With DFT (LDA), we obtain for Ir₃PdCa₆Sr₄ (P1) a D(E) averaged from about 0.4 eV below to about 0.4 eV above EF of 0.468 states/eV per atom.
Calculations on neutral antisite Cr on the Nb sublattice (Cr_Nb) in Cr₃Nb₂Si (P6₃/mmc) (36-atom supercell) with DFT-r2SCAN yield a D(E) averaged from about 0.4 eV below to about 0.4 eV above EF of 0.562 states/eV per atom.
Calculations on a neutral Pd vacancy (site 6 of 7) in PtPd14Bi (Amm2) (32-atom cell) with DFT-HSE06 yield a D(E) averaged from about 0.4 eV below to about 0.4 eV above EF of 1.089 states/eV per atom.
With vdW-DF3-opt1, we obtain for InRu₃Sc₄ (P4/mmm) a D(E) averaged from about 0.4 eV below to about 0.4 eV above EF of 0.532 states/eV per atom.
With r2SCAN+D3(BJ), we obtain for a neutral Ca-on-Zn antisite in CaMg6Zn6 (P6/mmm) (39-atom cell) a D(E) averaged from about 0.4 eV below to about 0.4 eV above EF of 0.313 states/eV per atom.
With DFT-PBEsol, we obtain for IrTi₃O (I4/mcm) a D(E) averaged from about 0.4 eV below to about 0.4 eV above EF of 0.794 states/eV per atom.
With BEEF-vdW, we obtain for AlTi₃C (R3̄m) a D(E) averaged from about 0.4 eV below to about 0.4 eV above EF of 0.711 states/eV per atom.
With DFT-r2SCAN, we obtain for Sc2ZrNiCu2Al3 (Amm2) a D(E) averaged from about 0.4 eV below to about 0.4 eV above EF of 0.620 states/eV per atom.
With MS-PBEl, we obtain for a Sn atom occupying a Se lattice site (Sn_Se) (site 2 of 2) in 4Hb-TaSe₂ (substitution level 1/24) a D(E) averaged from about 0.4 eV below to about 0.4 eV above EF of 0.522 states/eV per atom.
Calculations on a neutral La self-interstitial (Laᵢ) in AgLa₄Mg₃ (P4/mmm) (32-atom supercell) with DFT-HSE06 yield a D(E) averaged from about 0.4 eV below to about 0.4 eV above EF of 0.737 states/eV per atom.
With DFT-HSE06, we obtain for a Si atom occupying a Ga lattice site (Si_Ga) (next to 7 Ga, 6 Ni and 1 Sc) in Ga₇Ni₅Sc (Imm2) (dopant: Si, 7.14%) (remark: doubtful: the average over energy may be far from the value at the Fermi level itself, and can even change the other way) a D(E) averaged from about 0.4 eV below to about 0.4 eV above EF of 0.323 states/eV per atom.
Calculations on a neutral Te-site vacancy (V_Te) (site 4 of 4) in NbHf₂Se₂Te₄ (P3m1) (36-atom supercell) with mBEEF yield a D(E) averaged from about 0.4 eV below to about 0.4 eV above EF of 0.427 states/eV per atom.
With DFT-HSE06, we obtain for a Cu atom occupying an Au lattice site (Cu_Au) in ZnAuPd₂ (P4/mmm) (substitution level 1/8) a D(E) averaged from about 0.4 eV below to about 0.4 eV above EF of 0.196 states/eV per atom.
Calculations on HgLiK₂F₆ (Fm3̄m) with DFT-r2SCAN yield a D(E) averaged from about 0.4 eV below to about 0.4 eV above EF of 0.450 states/eV per atom.
Calculations on a neutral O-site vacancy (V_O) (site 6 of 6) in Sn₃GaCuO₈ (Cm) (26-atom supercell) with DFT-HSE06 yield a D(E) averaged from about 0.4 eV below to about 0.4 eV above EF of 0.002 states/eV per atom.
Calculations on a Co atom occupying a Cr lattice site (Co_Cr) in Cr₂CaB₆ (Immm) (substitution level 1/6) with MS1 (remark: doubtful: the average over energy may be far from the value at the Fermi level itself, and can even change the other way) yield a D(E) averaged from about 0.4 eV below to about 0.4 eV above EF of 0.400 states/eV per atom.
With DFT-r2SCAN, we obtain for a neutral Ta-site vacancy (V_Ta) (5-fold site) in TiTa₂C₂Si (I4mm) (30-atom supercell) a D(E) averaged from about 0.4 eV below to about 0.4 eV above EF of 0.357 states/eV per atom.
Calculations on In₃Pt₁₂Mo (P4/mmm) with DFT-HSE06 yield a D(E) averaged from about 0.4 eV below to about 0.4 eV above EF of 0.461 states/eV per atom.
With BEEF-vdW, we obtain for a neutral Co self-interstitial (Coᵢ) in Ga₄CoRuSc₃ (P3) (27-atom supercell) a D(E) averaged from about 0.4 eV below to about 0.4 eV above EF of 0.561 states/eV per atom.
Calculations on a B atom occupying a C lattice site (B_C) in Ge₃SiC (C2/m) (substitution level 1/6) with DFT-HSE06 yield a D(E) averaged from about 0.4 eV below to about 0.4 eV above EF of 0.100 states/eV per atom.
With DFT-PBEsol, we obtain for ZrTi3N (Pm-3m) a D(E) averaged from about 0.4 eV below to about 0.4 eV above EF of 0.948 states/eV per atom.
With DFT-r2SCAN, we obtain for As substituting for Si in Mg3Si2 (P4/mbm) (1 in 16) a D(E) averaged from about 0.4 eV below to about 0.4 eV above EF of 0.284 states/eV per atom.
With DFT-HSE06, we obtain for a Nb atom occupying a Hf lattice site (Nb_Hf) in ordered Hf₀.₅Ti₁.₅Al (P3̄m1) (substitution level 1/6) a D(E) averaged from about 0.4 eV below to about 0.4 eV above EF of 0.690 states/eV per atom.
With rev-vdW-DF2, we obtain for Sn₂TiS₂Te₂Se₂ (C2/m) a D(E) averaged from about 0.4 eV below to about 0.4 eV above EF of 0.398 states/eV per atom and an energy relative to the composition-weighted average of TiSn₂S₂Se₄ and TiSn₂S₂Te₄ in their C2/m forms of 3.792 meV/atom.